With DFT (PBEsol), we obtain for polar orthorhombic (Pca21) HfO2 with Ti on 18.8% of the cation sites (stress-free, one quasi-random Hf26Ti6O64 cell, single domain, axis 1 the long one and 3 along the polarization as counted from fluorite) (remark: not checked against measurements; uncertain, as one strain is very soft) a piezoelectric strain constant d31 of -11.1 pm/V, a piezoelectric strain constant d32 of -2.7 pm/V, a piezoelectric strain constant d15 of -11.7 pm/V and a piezoelectric strain constant d24 of 9.1 pm/V.
With ωB97M-V/C-PCM//B3LYP-D4, we obtain for the aqueous cleavage of the In-O bond of In(OH)F(H2O)-OIn(OH)2(H2O) (a cluster model of In2O3) by H3PO4 (3 further explicit waters, etchant at 1 mol/L, a path on which the metal first binds the new group) (remark: this method missed its lab check; the change with temperature is unreliable; the metal has fewer neighbors than in many solids, so may react far more easily than its film; the metal may hold too few waters; ωB97M-V's barriers on metals are below measured ones; forms with a further bridge, which can be much lower, were left out) a log10 of the Eyring rate constant per bond (s⁻¹) at 80 °C and 1 M etchant of 4.3 and a log10 of the Eyring rate constant per bond (s⁻¹) at 160 °C and 1 M etchant of 5.9.
With LAK on r²SCAN geometries, we obtain for an O atom (bonded to 2 In and 2 Zn; 3.78 Å from the defect) at an O vacancy (charge +2; the missing O was bonded to 3 In; nearest metals In at 2.5 Å, In at 2.5 Å, In at 2.5 Å, In at 3.3 Å and Zn at 3.4 Å) in amorphous indium gallium zinc oxide with an atomic ratio of In:Ga:Zn = 2:1:2 (remark: such values missed their lab check; a learned potential made the glass; includes a lasting rearrangement of the glass) a ¹⁷O quadrupole coupling C_Q (eQV_zz/h) of 3.91 MHz.
With HSE06 ΔSCF on r²SCAN+rVV10 geometries, we obtain for a Cl atom (bonded to Ge of the surface) of the adsorbed product of the step MoO2Cl2 → MoO2Cl* + Cl* on adsorbate-free Ge(100) with buckled Ge-Ge dimers in a p(2×2) arrangement (areal coverage of 0.78 per square nanometer) (remark: not checked against measurements; the product may have lower forms) a Cl 2p3/2 binding energy shift relative to Cl bonded to Mo in gas-phase MoO2Cl2 of -3.62 eV.
Calculations on the gas-phase reaction Si(NMe2)3(NEt2) → Si(NMe2)2(NEt2) + NMe2 with r²SCAN-D4//PBE0-D3(BJ) (remark: not checked against measurements) yield a ΔH_diss(298 K) of the bond of 371.1 kJ/mol.
With r2SCAN meta-GGA, we obtain for Zn-doped Σ19 (116)[1-10] symmetric tilt grain boundary in bcc Mo (A = 0.61 nm² per solute) (remark: not checked against measurements) a surface binding energy of the solute relative to a substitutional site in bulk Mo, negative for binding, for the site inherited from the cleaved boundary of -1.78 eV.
With B2GP-PLYP-D3(BJ)//ωB97X-D3(BJ), we obtain for the gas-phase dissociation Al(O)Me → AlO + CH3 (remark: not checked against measurements) a BDE(0 K) of 3.23 eV.
With rev-vdW-DF2 with HSE06 band edges, we obtain for a Cu-on-Si substitution in 4H-SiC (Wyckoff position 2b, coordinated by 4 C at an average distance of 1.89 Å, chemical potentials referenced to the elemental phases (Δμi = 0)) (remark: not checked against measurements) a formation energy for EF in the middle of the band gap of 5.05 eV and a lowest-formation-energy charge state at midgap of -1 e.
With HSE06 + Boltzmann transport with a constant mean free path, we obtain for Cu4CsS3 (P4/mmm) (r²SCAN geometry) (remark: the same calculation in r2SCAN missed its lab check; so anisotropic that a polycrystal's value can lie far from the mean; numerically unsure, as it hardly conducts in one direction) a low-field Hall coefficient R0 for H ∥ a at T = 295 K of 3.75 ×10⁻¹⁰ m³/C, an ordinary part of the weak-field Hall coefficient at 295 K for H//c (RH < 0 if electron-like) of 8.39 ×10⁻¹⁰ m³/C and a direction-averaged initial slope dρ_H/dB of the ordinary Hall resistivity at 295 K (negative if electron-like) of 5.30 ×10⁻¹⁰ m³/C.
Calculations on an unsupported 5-cation-layer (111) slab cleaved from ferroelectric o-ZrO2 (Pca21) ([001] polar axis, 1×2 in-plane supercell, 1 extra O²⁻ on the positive surface and 1 missing from the negative surface per 92 Å²) with r²SCAN+rVV10 (remark: not checked against measurements; the k-mesh can miss a band edge) yield an EA (bulk band edge, positive polar face) of 2.99 eV and an E_vac − E_CBM(bulk) at the negative polar face of 2.71 eV.
Calculations on ZrO2:Si (3.12 cat%) in the monoclinic P21/c phase (relaxed lattice parameters and positions (zero stress), one Zr31SiO64 SQS, no configurational averaging) with HSE06 on r²SCAN+rVV10 geometries (remark: not checked against measurements) yield a calculated bandgap energy (counting any defect levels) of 5.25 eV.
Calculations on wurtzite AlN alloyed with Zn and Hf at 8.33% and 8.33% of the cation sites, respectively ((0001) growth plane, 0% biaxial strain, disorder represented by a single quasi-random Al40Zn4Hf4N48 supercell) with r²SCAN+rVV10 (remark: this method missed its lab check) yield a thickness coupling coefficient kt² of 8.7 %.
With HSE06 hybrid DFT, we obtain for an In atom (bonded to 5 O at 2.06 to 2.28 Å; 4.1 Å from the defect's centre; 2.5 Å into the amorphous InGaZnO4 from the interface) at an O vacancy with added H (charge +3; 0.2 Å into the amorphous InGaZnO4 from the interface) in a stack of a-HfO2 on a-InGaZnO4 (remark: one small model of the interface; includes a wider rearrangement of the stack; atoms move off their sites; the passivant doesn't stay bonded at the defect) an IAO partial charge on In in the ground state of 1.20 e.
Calculations on the elementary step *PH → *H + *P on the Al/Ir-terminated (110) surface of IrAl with optB88-vdW//rev-vdW-DF2 (remark: the same calculation in rev-vdW-DF2 missed its lab check; the saddle is mainly another motion than the bond's breaking) yield a forward activation barrier from the adsorbed reactant of 0.49 eV.
With PBEsol + Boltzmann transport, we obtain for MnP-type RhSi(010) surface with an annealed, randomly deposited O coverage of 7.8 nm⁻² (average of 2 samples, 142 Å² surface supercell) (remark: the same calculation in r2SCAN missed its lab check on pure metals) a fraction of drift momentum lost in surface scattering, 1 - p (0 if specular) of 0.945, a ⟨Δρ·d⟩ per surface, average over current directions, thick film of 181.13 μΩ cm nm, a (ρ_film − ρ0)·t/2 for a thick film with two identical surfaces, j ∥ [100] of 311.90 μΩ cm nm and a (ρ_film − ρ0)·t/2 for a thick film with two identical surfaces, j ∥ [001] of 50.44 μΩ cm nm.
With DD-r²SCAN, we obtain for a N-on-O substitution neighboring a Sn-on-In substitution in ZnGaInO4 (P2/m) (cation-ordered supercell, global-minimum configuration found per charge state) (remark: the pair may not be bound; the supercell may bias an open shell's anisotropy; not checked against measurements) a P_min (q = +1, EF at VBM), lowest principal value of the elastic dipole tensor Pij (P > 0 for expansion) of -2.0 eV, an intermediate principal value of the force dipole tensor (elastic dipole, positive for dilation of the crystal) in the +1 charge state, EF at the valence band top of 0.9 eV and an elastic dipole tensor, max. principal value (q = +1, EF at VBM, > 0 for expansion) of 7.7 eV.